Relaxed structures from a DFT study of Mn on Ta's site at the stacking fault on (0001) in TaSi2 (P6222)

They can include metastable forms and reference structures, such as a clean host or a free molecule. Learned potentials proposed many of the starting structures, and made any amorphous part.

A guest at one site (MnSi96Ta47, net moment 2.2 μB), relaxed in r2SCAN:
144
Lattice="9.5525 0 0 -4.7762 8.2727 0 -1.1941 2.0682 26.3505" pbc="T T T"
Si 1.118 0.646 1.039
Si 5.886 0.672 1.031
Ta -1.195 2.069 1.043
Mn 3.581 2.069 1.039
Si 1.277 3.465 1.031
Si 6.045 3.49 1.038
Si -1.248 4.795 1.038
Si 3.525 4.762 1.046
Ta -3.583 6.205 1.035
Ta 1.194 6.205 1.039
Si -1.137 7.647 1.046
Si 3.636 7.615 1.038
Si 0.003 1.312 3.223
Si 4.735 1.353 3.196
Si 2.428 2.783 3.196
Si 7.161 2.824 3.223
Ta 0.017 4.121 3.213
Ta 4.777 4.14 3.224
Si 2.391 5.445 3.227
Si -2.384 5.451 3.221
Si -0.003 6.963 3.227
Si 4.772 6.957 3.221
Ta -2.39 8.268 3.224
Ta 2.37 8.288 3.213
Si 3.641 0.656 5.41
Si 8.41 0.653 5.408
Ta 1.196 2.069 5.404
Ta 5.967 2.068 5.404
Si -1.247 3.484 5.408
Si 3.521 3.481 5.41
Si 1.255 4.784 5.409
Si 6.028 4.787 5.412
Ta -1.194 6.205 5.407
Ta 3.58 6.205 5.407
Si -3.642 7.622 5.412
Si 1.132 7.626 5.408
Si 1.132 0.661 7.595
Si 5.909 0.66 7.597
Ta -1.195 2.068 7.599
Ta 3.581 2.068 7.602
Si 1.253 3.476 7.597
Si 6.03 3.475 7.595
Si -1.254 4.795 7.596
Si 3.524 4.794 7.595
Ta -3.583 6.205 7.598
Ta 1.193 6.205 7.594
Si -1.137 7.615 7.595
Si 3.64 7.614 7.596
Si -0.001 1.286 9.78
Si 4.777 1.286 9.781
Si 2.386 2.85 9.782
Si 7.163 2.85 9.781
Ta 0 4.137 9.795
Ta 4.776 4.136 9.794
Si -2.387 5.423 9.78
Si 2.388 5.424 9.779
Si -0.002 6.985 9.78
Si 4.773 6.986 9.781
Ta -2.389 8.273 9.794
Ta 2.388 8.272 9.795
Ta 1.193 2.066 11.935
Ta 5.969 2.066 11.935
Ta -1.195 6.202 11.935
Ta 3.581 6.203 11.935
Si -1.205 3.342 11.987
Si 3.571 3.341 11.987
Si 1.206 4.928 11.987
Si 5.981 4.929 11.987
Si -3.593 7.478 11.986
Si 1.183 7.477 11.987
Si -1.183 9.064 11.987
Si 3.593 9.064 11.987
Si 2.39 1.352 14.223
Si 7.166 1.352 14.223
Si 0 2.782 14.223
Si 4.776 2.782 14.224
Ta -2.387 4.135 14.206
Ta 2.389 4.135 14.206
Si 0.002 5.488 14.223
Si 4.778 5.488 14.223
Si -2.389 6.919 14.223
Si 2.387 6.919 14.223
Ta -4.775 8.271 14.206
Ta 0.001 8.272 14.206
Si -1.217 3.37 16.445
Si 3.559 3.371 16.445
Si 1.219 4.902 16.444
Si 5.996 4.903 16.444
Si -3.605 7.507 16.444
Si 1.171 7.507 16.445
Si -1.169 9.039 16.444
Si 3.607 9.039 16.444
Ta 1.196 2.068 16.492
Ta 5.972 2.068 16.492
Ta -1.192 6.205 16.492
Ta 3.584 6.205 16.492
Si 2.458 2.726 18.644
Si 7.233 2.726 18.645
Ta 0 4.136 18.641
Ta 4.777 4.137 18.641
Si -2.456 5.548 18.645
Si 2.32 5.547 18.643
Si 0.069 6.863 18.645
Si 4.846 6.863 18.645
Ta -2.388 8.273 18.64
Ta 2.388 8.273 18.64
Si -4.844 9.683 18.645
Si -0.067 9.684 18.645
Si -0.054 2.719 20.83
Si 4.72 2.725 20.83
Ta -2.387 4.137 20.833
Ta 2.389 4.137 20.83
Si 0.058 5.549 20.83
Si 4.832 5.554 20.83
Si -2.444 6.859 20.829
Si 2.333 6.856 20.828
Ta -4.776 8.273 20.833
Ta 0.001 8.273 20.837
Si -2.331 9.69 20.829
Si 2.445 9.688 20.829
Ta 1.196 2.071 23.024
Ta 5.97 2.068 23.021
Si -1.19 3.377 23.016
Si 3.581 3.378 23.019
Si 1.196 4.895 23.019
Si 5.967 4.897 23.016
Ta -1.193 6.205 23.021
Ta 3.581 6.202 23.024
Si -3.577 7.52 23.021
Si 1.2 7.509 23.02
Si -1.199 9.037 23.02
Si 3.577 9.027 23.021
Si 7.217 2.723 25.208
Si 2.43 2.781 25.233
Ta -0.005 4.138 25.204
Ta 4.781 4.136 25.204
Si 2.347 5.493 25.233
Si -2.441 5.552 25.208
Si 0.058 6.858 25.202
Si 4.832 6.859 25.206
Ta -2.393 8.296 25.215
Ta 2.392 8.251 25.215
Si -4.831 9.688 25.206
Si -0.058 9.689 25.202

A guest at one site (MnSi96Ta47, net moment 1.8 μB), relaxed in r2SCAN:
144
Lattice="9.5525 0 0 -4.7762 8.2727 0 -1.1941 2.0682 26.3505" pbc="T T T"
Si 1.135 0.655 1.039
Si 5.911 0.655 1.038
Ta -1.194 2.069 1.039
Ta 3.582 2.069 1.038
Si 1.253 3.481 1.038
Si 6.029 3.482 1.038
Si -1.254 4.792 1.038
Si 3.523 4.792 1.039
Ta -3.583 6.205 1.038
Ta 1.194 6.205 1.039
Si -1.135 7.618 1.038
Si 3.641 7.617 1.039
Si -0.001 1.31 3.227
Si 4.775 1.311 3.227
Si 2.388 2.825 3.227
Si 7.164 2.825 3.227
Ta -0.001 4.136 3.226
Ta 4.776 4.136 3.227
Si -2.389 5.447 3.227
Si 2.387 5.447 3.227
Si 0 6.962 3.227
Si 4.776 6.961 3.227
Ta -2.389 8.272 3.227
Ta 2.388 8.273 3.227
Si 3.641 0.655 5.416
Si 8.416 0.655 5.416
Ta 1.193 2.069 5.413
Ta 5.97 2.068 5.413
Si -1.253 3.482 5.416
Si 3.522 3.482 5.416
Si 1.252 4.791 5.416
Si 6.028 4.791 5.416
Ta -1.195 6.205 5.413
Ta 3.581 6.204 5.414
Si -3.642 7.618 5.416
Si 1.134 7.618 5.416
Si 1.135 0.66 7.604
Si 5.91 0.659 7.605
Ta 3.582 2.068 7.604
Ta 8.357 2.069 7.606
Si 1.251 3.475 7.608
Si 6.026 3.478 7.605
Si -1.252 4.795 7.605
Si 3.523 4.797 7.608
Ta 1.192 6.205 7.604
Ta 5.97 6.204 7.606
Si -1.136 7.613 7.605
Si 3.639 7.612 7.604
Si 0 1.287 9.788
Si 4.774 1.292 9.788
Si 7.163 2.847 9.788
Si 2.388 2.851 9.789
Ta 0.004 4.143 9.811
Ta 4.772 4.13 9.811
Si -2.388 5.425 9.787
Si 2.386 5.421 9.789
Si 0 6.98 9.789
Si 4.775 6.986 9.79
Ta -2.389 8.275 9.808
Ta 2.387 8.271 9.808
Ta 1.191 2.062 11.942
Ta 5.958 2.085 11.944
Ta -1.183 6.183 11.944
Ta 3.583 6.206 11.943
Si -1.2 3.344 11.99
Si 3.529 3.381 12.032
Si 1.247 4.888 12.031
Si 5.977 4.926 11.99
Si -3.585 7.481 11.993
Si 1.185 7.459 11.994
Si -1.185 9.083 11.994
Si 3.586 9.061 11.993
Si 2.386 1.342 14.221
Si 7.163 1.351 14.223
Si -0.006 2.772 14.225
Si 4.76 2.775 14.223
Ta -2.387 4.135 14.202
Mn 2.39 4.136 14.222
Si 0.018 5.495 14.222
Si 4.785 5.498 14.224
Si -2.385 6.92 14.223
Si 2.392 6.929 14.222
Ta -4.776 8.271 14.204
Ta 0.001 8.272 14.205
Si -1.214 3.375 16.443
Si 3.529 3.401 16.403
Si 1.249 4.872 16.403
Si 5.993 4.899 16.443
Si -3.6 7.508 16.438
Si 1.172 7.499 16.439
Si -1.17 9.047 16.439
Si 3.602 9.039 16.437
Ta 1.198 2.067 16.482
Ta 5.963 2.082 16.483
Ta -1.183 6.191 16.483
Ta 3.581 6.206 16.482
Si 2.459 2.73 18.635
Si 7.231 2.724 18.638
Ta 0.002 4.141 18.628
Ta 4.775 4.133 18.627
Si -2.453 5.55 18.638
Si 2.319 5.543 18.635
Si 0.071 6.859 18.637
Si 4.842 6.858 18.637
Ta -2.389 8.275 18.63
Ta 2.39 8.272 18.63
Si -4.841 9.688 18.637
Si -0.069 9.687 18.637
Si -0.055 2.725 20.819
Si 4.72 2.723 20.82
Ta -2.388 4.137 20.824
Ta 2.389 4.137 20.83
Si 4.832 5.549 20.819
Si 0.058 5.551 20.821
Si -2.443 6.859 20.821
Si 2.334 6.856 20.818
Ta -4.776 8.273 20.822
Ta 0 8.273 20.823
Si -2.332 9.691 20.818
Si 2.444 9.687 20.821
Ta 1.194 2.069 23.013
Ta 5.97 2.069 23.015
Si -1.194 3.379 23.011
Si 3.583 3.378 23.013
Si 1.193 4.896 23.013
Si 5.971 4.895 23.011
Ta -1.194 6.206 23.015
Ta 3.583 6.204 23.013
Si -3.581 7.515 23.011
Si 1.195 7.516 23.011
Si -1.194 9.031 23.011
Si 3.581 9.031 23.011
Si 2.446 2.725 25.2
Si 7.223 2.725 25.201
Ta -0.001 4.137 25.201
Ta 4.776 4.137 25.201
Si -2.447 5.549 25.201
Si 2.33 5.55 25.201
Si 0.059 6.862 25.201
Si 4.835 6.861 25.201
Ta -2.388 8.273 25.201
Ta 2.388 8.274 25.201
Si -4.835 9.686 25.201
Si -0.059 9.685 25.201

A guest at one site (MnSi96Ta47, net moment 2 μB), relaxed in r2SCAN:
144
Lattice="9.5525 0 0 -4.7762 8.2727 0 -1.1941 2.0682 26.3505" pbc="T T T"
Si 1.135 0.656 1.042
Si 5.911 0.656 1.041
Ta -1.194 2.068 1.041
Ta 3.583 2.069 1.041
Si 1.252 3.481 1.042
Si 6.029 3.482 1.041
Si -1.253 4.792 1.042
Si 3.523 4.792 1.041
Ta -3.583 6.205 1.042
Ta 1.194 6.205 1.042
Si -1.136 7.618 1.042
Si 3.641 7.618 1.041
Si -0.001 1.309 3.23
Si 4.775 1.31 3.231
Si 2.389 2.826 3.23
Si 7.165 2.826 3.231
Ta -0.001 4.136 3.233
Ta 4.775 4.136 3.23
Si -2.39 5.447 3.231
Si 2.387 5.447 3.232
Si 0.001 6.963 3.231
Si 4.777 6.961 3.232
Ta -2.388 8.272 3.232
Ta 2.388 8.273 3.23
Si 3.64 0.658 5.422
Si 8.416 0.655 5.421
Ta 1.193 2.068 5.414
Ta 5.969 2.068 5.416
Si -1.253 3.478 5.423
Si 3.523 3.481 5.421
Si 1.25 4.79 5.422
Si 6.026 4.792 5.421
Ta -1.195 6.204 5.418
Ta 3.581 6.204 5.421
Si -3.64 7.619 5.422
Si 1.137 7.617 5.42
Si 1.132 0.661 7.607
Si 5.914 0.656 7.607
Ta -1.19 2.065 7.617
Ta 3.577 2.071 7.617
Si 1.255 3.474 7.607
Si 6.025 3.479 7.607
Si -1.256 4.788 7.606
Si 3.518 4.789 7.61
Ta -3.582 6.206 7.613
Ta 1.193 6.203 7.613
Si -1.135 7.62 7.606
Si 3.645 7.62 7.61
Si 0.043 1.326 9.821
Si 4.778 1.285 9.786
Si 2.344 2.808 9.822
Si 7.16 2.85 9.787
Ta -0.003 4.145 9.802
Ta 4.758 4.117 9.812
Si -2.392 5.427 9.791
Si 2.387 5.413 9.793
Si 0.001 6.979 9.792
Si 4.775 6.995 9.794
Ta -2.386 8.263 9.802
Ta 2.405 8.289 9.812
Mn 1.192 2.066 11.922
Ta 5.969 2.066 11.938
Ta -1.196 6.202 11.944
Ta 3.581 6.202 11.936
Si -1.191 3.346 11.978
Si 3.547 3.332 11.994
Si 1.198 4.95 11.988
Si 5.977 4.922 11.987
Si -3.587 7.455 11.989
Si 1.186 7.483 11.988
Si -1.198 9.061 11.979
Si 3.617 9.073 11.994
Si 7.166 1.35 14.225
Si 2.362 1.369 14.18
Si 0.027 2.764 14.181
Si 4.776 2.784 14.226
Ta -2.373 4.126 14.186
Ta 2.398 4.145 14.199
Si 0.006 5.487 14.217
Si 4.78 5.491 14.218
Si -2.394 6.92 14.217
Si 2.384 6.915 14.219
Ta -0.014 8.28 14.187
Ta 4.767 8.261 14.199
Si -1.206 3.368 16.427
Si 3.557 3.375 16.434
Si 1.219 4.903 16.436
Si 6 4.896 16.434
Si -3.605 7.507 16.437
Si 1.167 7.514 16.435
Si -1.179 9.043 16.426
Si 3.609 9.035 16.434
Ta 1.196 2.069 16.465
Ta 5.972 2.069 16.486
Ta -1.192 6.205 16.48
Ta 3.584 6.205 16.487
Si 2.454 2.727 18.632
Si 7.238 2.728 18.634
Ta 0 4.138 18.631
Ta 4.777 4.136 18.63
Si -2.454 5.548 18.634
Si 2.319 5.548 18.636
Si 0.068 6.863 18.635
Si 4.847 6.863 18.636
Ta -2.387 8.273 18.631
Ta 2.388 8.275 18.63
Si -4.84 9.684 18.632
Si -0.071 9.683 18.634
Si -0.054 2.722 20.821
Si 4.721 2.723 20.82
Ta -2.387 4.137 20.824
Ta 2.389 4.138 20.825
Si 0.057 5.552 20.821
Si 4.833 5.552 20.821
Si -2.443 6.859 20.821
Si 2.333 6.859 20.821
Ta -4.776 8.274 20.825
Ta 0 8.274 20.824
Si -2.333 9.69 20.821
Si 2.445 9.688 20.82
Ta 1.195 2.069 23.016
Ta 5.971 2.069 23.015
Si -1.193 3.38 23.013
Si 3.583 3.38 23.013
Si 1.194 4.895 23.013
Si 5.971 4.895 23.013
Ta -1.194 6.206 23.016
Ta 3.582 6.205 23.017
Si -3.582 7.517 23.013
Si 1.195 7.516 23.013
Si -1.194 9.032 23.013
Si 3.583 9.031 23.013
Si 2.447 2.725 25.203
Si 7.224 2.725 25.203
Ta -0.001 4.138 25.203
Ta 4.776 4.137 25.203
Si -2.446 5.55 25.203
Si 2.329 5.549 25.203
Si 0.059 6.861 25.203
Si 4.835 6.862 25.203
Ta -2.388 8.274 25.203
Ta 2.388 8.274 25.203
Si -4.835 9.686 25.203
Si -0.059 9.685 25.203

A guest at one site (MnSi96Ta47, net moment 2 μB), relaxed in r2SCAN:
144
Lattice="9.5525 0 0 -4.7762 8.2727 0 -1.1941 2.0682 26.3505" pbc="T T T"
Si 1.133 0.657 1.042
Si 5.911 0.655 1.042
Ta -1.194 2.069 1.041
Ta 3.582 2.068 1.043
Si 1.253 3.481 1.042
Si 6.03 3.482 1.041
Si -1.253 4.792 1.042
Si 3.521 4.792 1.041
Ta -3.582 6.206 1.043
Ta 1.194 6.205 1.041
Si -1.134 7.617 1.041
Si 3.642 7.618 1.042
Si -0.002 1.311 3.23
Si 4.778 1.31 3.231
Si 2.391 2.824 3.231
Si 7.164 2.826 3.23
Ta 0 4.137 3.233
Ta 4.776 4.136 3.225
Si -2.391 5.448 3.231
Si 2.389 5.447 3.23
Si 0.001 6.962 3.23
Si 4.775 6.962 3.231
Ta -2.388 8.273 3.227
Ta 2.388 8.273 3.23
Si 3.642 0.656 5.414
Si 8.415 0.662 5.42
Ta 1.193 2.07 5.413
Ta 5.969 2.07 5.417
Si -1.261 3.479 5.419
Si 3.523 3.483 5.417
Si 1.26 4.794 5.419
Si 6.029 4.79 5.417
Ta -1.193 6.202 5.413
Ta 3.583 6.203 5.417
Si -3.642 7.617 5.414
Si 1.136 7.611 5.42
Si 1.136 0.665 7.605
Si 5.904 0.663 7.605
Ta 3.579 2.064 7.602
Ta 8.336 2.075 7.617
Si 1.259 3.475 7.602
Si 5.969 3.493 7.632
Si -1.261 4.797 7.602
Si 3.583 4.779 7.632
Ta -3.58 6.208 7.602
Ta 1.216 6.198 7.617
Si -1.137 7.607 7.606
Si 3.647 7.609 7.605
Si 0 1.291 9.785
Si 4.777 1.27 9.789
Si 2.414 2.854 9.776
Si 7.135 2.854 9.79
Ta -0.001 4.136 9.796
Mn 4.775 4.134 9.798
Si -2.416 5.417 9.775
Si 2.415 5.417 9.789
Si -0.003 6.98 9.787
Si 4.774 7.001 9.79
Ta -2.388 8.272 9.806
Ta 2.388 8.271 9.792
Ta 1.213 2.09 11.924
Ta 5.968 2.065 11.937
Ta -1.215 6.177 11.924
Ta 3.582 6.204 11.937
Si -1.209 3.341 11.987
Si 3.619 3.388 11.96
Si 1.208 4.929 11.988
Si 5.933 4.881 11.96
Si -3.593 7.461 11.981
Si 1.179 7.482 11.982
Si -1.184 9.081 11.98
Si 3.597 9.06 11.982
Si 2.394 1.356 14.211
Si 7.168 1.364 14.216
Si -0.001 2.777 14.217
Si 4.772 2.789 14.226
Ta -2.39 4.138 14.202
Ta 2.391 4.133 14.203
Si 0.001 5.494 14.217
Si 4.781 5.482 14.225
Si -2.393 6.913 14.211
Si 2.386 6.907 14.217
Ta 0 8.275 14.196
Ta 4.777 8.269 14.195
Si -1.217 3.372 16.436
Si 3.56 3.37 16.442
Si 1.218 4.902 16.436
Si 5.994 4.904 16.441
Si -3.605 7.507 16.438
Si 1.17 7.51 16.438
Si -1.17 9.039 16.438
Si 3.608 9.037 16.437
Ta 1.197 2.068 16.483
Ta 5.972 2.069 16.486
Ta -1.194 6.206 16.482
Ta 3.583 6.204 16.487
Si 2.456 2.726 18.639
Si 7.234 2.727 18.639
Ta 0 4.137 18.634
Ta 4.776 4.137 18.637
Si -2.455 5.548 18.639
Si 2.319 5.547 18.639
Si 0.069 6.864 18.638
Si 4.846 6.863 18.639
Ta -2.388 8.273 18.635
Ta 2.388 8.273 18.634
Si -4.844 9.683 18.638
Si -0.068 9.683 18.639
Si -0.055 2.722 20.824
Si 4.72 2.721 20.825
Ta -2.388 4.137 20.828
Ta 2.389 4.137 20.827
Si 0.057 5.552 20.824
Si 4.833 5.553 20.825
Si -2.444 6.858 20.824
Si 2.333 6.858 20.824
Ta -4.776 8.274 20.827
Ta 0 8.273 20.828
Si -2.332 9.689 20.824
Si 2.445 9.689 20.824
Ta 1.194 2.069 23.018
Ta 5.97 2.069 23.018
Si -1.193 3.38 23.015
Si 3.583 3.379 23.015
Si 1.194 4.895 23.015
Si 5.97 4.895 23.015
Ta -1.194 6.205 23.018
Ta 3.582 6.206 23.019
Si -3.582 7.516 23.015
Si 1.195 7.516 23.015
Si -1.194 9.031 23.015
Si 3.582 9.031 23.015
Si 2.447 2.725 25.205
Si 7.223 2.725 25.204
Ta -0.001 4.138 25.204
Ta 4.776 4.137 25.204
Si -2.447 5.55 25.204
Si 2.33 5.55 25.205
Si 0.059 6.861 25.204
Si 4.835 6.861 25.205
Ta -2.388 8.274 25.204
Ta 2.388 8.273 25.204
Si -4.835 9.686 25.205
Si -0.058 9.686 25.204

A guest at one site (MnSi96Ta47, net moment 2.3 μB), relaxed in r2SCAN:
144
Lattice="9.5525 0 0 -4.7762 8.2727 0 -1.1941 2.0682 26.3505" pbc="T T T"
Si 1.142 0.653 1.033
Si 5.929 0.712 1.009
Ta -1.19 2.07 1.038
Ta 3.577 2.068 1.037
Si 6.011 3.425 1.009
Si 1.246 3.484 1.033
Si -1.253 4.788 1.039
Si 3.526 4.789 1.036
Ta 1.198 6.228 1.027
Ta 5.965 6.183 1.026
Si -1.136 7.622 1.039
Si 3.638 7.621 1.035
Si -0.004 1.309 3.225
Si 4.777 1.31 3.222
Si 2.392 2.828 3.225
Si 7.163 2.827 3.222
Ta -0.001 4.137 3.223
Ta 4.778 4.134 3.22
Si -2.395 5.441 3.221
Si 2.382 5.451 3.22
Si 0.006 6.968 3.221
Si 4.781 6.958 3.22
Ta -2.388 8.273 3.223
Ta 2.386 8.275 3.22
Si 3.641 0.658 5.409
Si 8.415 0.653 5.409
Ta 1.194 2.068 5.406
Ta 5.97 2.068 5.41
Si -1.254 3.479 5.409
Si 3.524 3.484 5.409
Si 1.252 4.792 5.41
Si 6.028 4.79 5.411
Ta -1.195 6.204 5.402
Ta 3.582 6.205 5.406
Si -3.642 7.617 5.41
Si 1.135 7.619 5.41
Si 1.134 0.658 7.596
Si 5.909 0.659 7.598
Ta 3.581 2.068 7.599
Ta 8.358 2.068 7.599
Si 1.252 3.478 7.597
Si 6.029 3.477 7.598
Si -1.254 4.796 7.596
Si 3.521 4.796 7.596
Ta -3.583 6.204 7.6
Ta 1.193 6.205 7.6
Si -1.136 7.613 7.596
Si 3.641 7.613 7.597
Si -0.001 1.287 9.781
Si 4.776 1.287 9.781
Si 2.387 2.85 9.783
Si 7.163 2.849 9.782
Ta -0.001 4.136 9.797
Ta 4.776 4.136 9.796
Si -2.388 5.422 9.781
Si 2.388 5.423 9.781
Si -0.002 6.986 9.783
Si 4.774 6.985 9.783
Ta -2.389 8.273 9.796
Ta 2.387 8.273 9.797
Ta 1.193 2.066 11.936
Ta 5.97 2.066 11.936
Ta -1.195 6.202 11.936
Ta 3.581 6.202 11.936
Si -1.206 3.341 11.989
Si 3.571 3.342 11.988
Si 1.205 4.928 11.989
Si 5.982 4.928 11.988
Si -3.593 7.478 11.988
Si 1.183 7.478 11.988
Si -1.182 9.064 11.988
Si 3.593 9.064 11.989
Si 2.391 1.351 14.224
Si 7.166 1.352 14.225
Si -0.001 2.782 14.224
Si 4.776 2.782 14.225
Ta -2.387 4.135 14.208
Ta 2.389 4.135 14.208
Si 0.002 5.488 14.224
Si 4.779 5.488 14.224
Si -2.389 6.919 14.225
Si 2.387 6.919 14.225
Ta -4.775 8.271 14.208
Ta 0 8.271 14.208
Si -1.217 3.37 16.447
Si 3.558 3.369 16.445
Si 1.219 4.903 16.446
Si 5.997 4.904 16.445
Si -3.605 7.508 16.447
Si 1.17 7.507 16.447
Si -1.168 9.038 16.447
Si 3.608 9.039 16.446
Ta 1.196 2.068 16.493
Ta 5.972 2.069 16.494
Ta -1.192 6.205 16.493
Ta 3.584 6.205 16.494
Si 2.458 2.727 18.645
Si 7.234 2.729 18.646
Ta 0 4.137 18.641
Ta 4.777 4.137 18.637
Si -2.456 5.546 18.644
Si 2.32 5.545 18.646
Si 0.069 6.863 18.645
Si 4.844 6.861 18.646
Ta -2.388 8.273 18.646
Ta 2.389 8.273 18.641
Si -4.843 9.684 18.645
Si -0.065 9.685 18.646
Si -0.049 2.719 20.831
Si 4.719 2.722 20.829
Ta 2.391 4.136 20.835
Ta 7.162 4.138 20.834
Si 0.05 5.555 20.831
Si 4.835 5.551 20.829
Si -2.446 6.85 20.83
Si 2.333 6.853 20.826
Ta -4.776 8.272 20.832
Ta 0 8.274 20.832
Si -2.329 9.696 20.83
Si 2.444 9.693 20.827
Ta 1.211 2.084 23.031
Ta 5.973 2.064 23.019
Si -1.198 3.381 23.018
Si 3.622 3.422 23.044
Si 1.198 4.893 23.018
Si 5.931 4.852 23.044
Ta -1.211 6.19 23.031
Ta 3.581 6.209 23.02
Si -3.585 7.514 23.015
Si 1.189 7.521 23.021
Si -1.19 9.032 23.015
Si 3.588 9.026 23.021
Si 2.472 2.742 25.21
Si 7.238 2.716 25.203
Ta -0.001 4.138 25.198
Mn 4.774 4.138 25.202
Si -2.472 5.533 25.211
Si 2.314 5.558 25.203
Si 4.833 6.832 25.196
Si 0.055 6.864 25.203
Ta -2.389 8.274 25.203
Ta 2.388 8.274 25.208
Si -4.831 9.683 25.203
Si -0.057 9.716 25.196
